First-principles data

Fm-3m Co<sub>2</sub>MnGe(110)/P-43m Cu<sub>3</sub>TaSe<sub>4</sub>(110) Schottky contact / r2SCAN+rVV10 with HSE06 band edges (remark: this method failed a lab check: a barrier's change between two metals on one substrate) / n-type SBH: 1.09 eV / p-type SBH: 1.31 eV
Pm-3m YAg(110)/P2<sub>1</sub>/c Sr<sub>2</sub>B<sub>2</sub>O<sub>5</sub>(101) Schottky contact / r2SCAN+rVV10 with HSE06 band edges (remark: this method failed a lab check: a barrier's change between two metals on one substrate) / n-type SBH: 0.74 eV / p-type SBH: 5.43 eV
Pb(111) on ZrO2(−111) (baddeleyite structure) / r2SCAN+rVV10 with HSE06 band edges / n-type SBH: 1.20 eV
NiSi on Si(001), with segregated Sc / r2SCAN with HSE06 band edges (remark: this method failed its lab check) / n-type SBH: 0.41 eV / p-type SBH: 0.71 eV
Mo<sub>3</sub>Si on Si(001), with segregated Al / r2SCAN with HSE06 band edges (remark: this method failed its lab check) / n-type SBH: 0.60 eV / p-type SBH: 0.52 eV
OsB<sub>2</sub> on α-Ga<sub>2</sub>O<sub>3</sub>(11-20) / r2SCAN with HSE06 band edges (remark: this method failed its lab check) / n-type SBH: 0.73 eV / p-type SBH: 3.89 eV
Sc<sub>2</sub>O<sub>3</sub>(110)/Ca(111) interface / r2SCAN+rVV10 with HSE06 band edges / n-type SBH: 1.06 eV
VN on 3C-SiC(110) / r2SCAN with HSE06 band edges (remark: this method failed its lab check) / n-type SBH: 0.74 eV / p-type SBH: 1.48 eV
P4<sub>2</sub>/mnm MoO<sub>2</sub>(100)/Pnma CaZrO<sub>3</sub>(001) Schottky contact / r2SCAN+rVV10 with HSE06 band edges (remark: this method failed a lab check: a barrier's change between two metals on one substrate) / n-type SBH: 2.59 eV / p-type SBH: 3.04 eV
YIr on H-terminated diamond(001) / r2SCAN with HSE06 band edges (remark: this method failed its lab check) / n-type SBH: 3.46 eV / p-type SBH: 1.83 eV
P4/nmm ZrSiSe(001)/R-3m NaHoS<sub>2</sub>(10-14) Schottky contact / r2SCAN+rVV10 with HSE06 band edges (remark: this method failed a lab check: a barrier's change between two metals on one substrate; 4f levels left out) / n-type SBH: 2.27 eV / p-type SBH: 0.84 eV
P4<sub>2</sub>/mnm TaO<sub>2</sub>(100)/Pnma LaAsTe(001) Schottky contact / r2SCAN+rVV10 with HSE06 band edges (remark: this method failed a lab check: a barrier's change between two metals on one substrate) / n-type SBH: 0.03 eV / p-type SBH: 0.42 eV
MoRh3 on InAs(001) / r2SCAN with HSE06 band edges (remark: this method failed its lab check) / n-type SBH: -0.26 eV / p-type SBH: 0.51 eV
Sc<sub>3</sub>Si<sub>5</sub> on c-BN(110) / r2SCAN with HSE06 band edges (remark: this method failed its lab check) / n-type SBH: 2.70 eV / p-type SBH: 3.09 eV
Pt<sub>2</sub>Ga<sub>3</sub> on 3C-SiC(001) / r2SCAN with HSE06 band edges (remark: this method failed its lab check) / n-type SBH: 0.88 eV / p-type SBH: 1.34 eV
Im-3m Mo(111)/P-3c1 Mg<sub>4</sub>Ta<sub>2</sub>O<sub>9</sub>(0001) Schottky contact / r2SCAN+rVV10 with HSE06 band edges (remark: this method failed a lab check: a barrier's change between two metals on one substrate) / n-type SBH: 1.54 eV / p-type SBH: 4.35 eV
ScP on ZnO(10-10) / r2SCAN with HSE06 band edges (remark: this method failed its lab check) / n-type SBH: -0.17 eV / p-type SBH: 2.67 eV
Ni in place of Co at the interface of CoSi2(111) on Si(111), type B, 1.95×10¹⁴ per cm² / HSE06 (remark: an idealized interface; the same calculation in r2SCAN failed its lab check) / electron SBH: 0.57 eV / hole Schottky barrier height: 0.59 eV
V2B3 on β-Ga2O3(010) / r2SCAN with HSE06 band edges (remark: this method failed its lab check) / n-type SBH: 0.43 eV / p-type SBH: 3.75 eV
ScPt on AlGaN<sub>2</sub>(0001) / r2SCAN with HSE06 band edges (remark: this method failed its lab check) / n-type SBH: 2.23 eV / p-type SBH: 1.95 eV
Pm-3m NdCd(110)/I-42d MgSiAs<sub>2</sub>(100) Schottky contact / r2SCAN+rVV10 with HSE06 band edges (remark: this method failed a lab check: a barrier's change between two metals on one substrate; 4f levels left out) / n-type SBH: 0.58 eV / p-type SBH: 1.17 eV
I4/mcm Hf2Ge(112) on P4/ncc Sr3SiO5(110) / r2SCAN+rVV10 with HSE06 band edges (remark: this method failed a lab check: a barrier's change between two metals on one substrate) / n-type SBH: 1.89 eV / p-type SBH: 3.73 eV
Lu on 3C-SiC(001) / r2SCAN with HSE06 band edges (remark: this method failed its lab check) / n-type SBH: 0.38 eV / p-type SBH: 1.85 eV
Pm-3m FeCo(110)/Fm-3m Li<sub>2</sub>Te(111) Schottky contact / r2SCAN+rVV10 with HSE06 band edges (remark: this method failed a lab check: a barrier's change between two metals on one substrate) / n-type SBH: 0.97 eV / p-type SBH: 1.95 eV
HfNi<sub>2</sub>Si<sub>2</sub> on 6H-SiC(000-1) / r2SCAN with HSE06 band edges (remark: this method failed its lab check) / n-type SBH: 1.74 eV / p-type SBH: 1.17 eV
amorphous Ta0.8Zr0.2O2.4 on Si / r2SCAN with hybrid band edges (remark: a learned potential made the glass; this method failed its lab check) / electron tunneling barrier: 0.73 eV / hole tunneling barrier: 3.716 eV
Re on Si(111) / r2SCAN with HSE06 band edges / n-type SBH: 0.55 eV / p-type SBH: 0.56 eV; vs expt.: Re on Si: Schottky barrier for electrons 0.77 eV ((100) face, n-type Si, polycrystalline metal, I-V)
Pnma Fe3C(010) on P42/mnm MgTa2O6(101) / r2SCAN+rVV10 with HSE06 band edges (remark: this method failed a lab check: a barrier's change between two metals on one substrate) / n-type SBH: 0.34 eV / p-type SBH: 4.10 eV
Hf<sub>2</sub>Si on Si(001), with segregated S / r2SCAN with HSE06 band edges (remark: this method failed its lab check) / n-type SBH: 0.31 eV / p-type SBH: 0.81 eV
P-62m Pd<sub>2</sub>Si(10-10)/Fm-3m ZrO<sub>2</sub>(111) Schottky contact / r2SCAN+rVV10 with HSE06 band edges (remark: this method failed a lab check: a barrier's change between two metals on one substrate) / n-type SBH: 0.84 eV / p-type SBH: 4.16 eV
P6<sub>3</sub>/mmc NiSb(10-10)/Cm ScAl<sub>3</sub>N<sub>4</sub>(010) [wurtzite (11-20)] Schottky contact / r2SCAN+rVV10 with HSE06 band edges (remark: this method failed a lab check: a barrier's change between two metals on one substrate) / n-type SBH: 2.70 eV / p-type SBH: 2.34 eV
Pm-3m VIr<sub>3</sub>(110)/Pnma YCrO<sub>3</sub>(100) Schottky contact / r2SCAN+rVV10 with HSE06 band edges (remark: this method failed a lab check: a barrier's change between two metals on one substrate) / n-type SBH: 2.25 eV / p-type SBH: 2.19 eV